DFT results

| compound | system | method | ⁶⁷Zn electric quadrupole coupling e²qQ/h [MHz] | ∫(ρ↑ − ρ↓) dV over the atom's Voronoi cell [electrons] |
|---|---|---|---|---|
| wurtzite zinc monoxide | (Li_Zn + Ag_Zn) complex, charge -1, spin 1/2, about Cs symmetry, nucleus: Zn with 4 O at 1.94 to 1.99 Å, 3.0 Å from the atom with the most spin, mean of 2 alike | PBEsol on HSE06 geometries | -9.26 | 0.009 |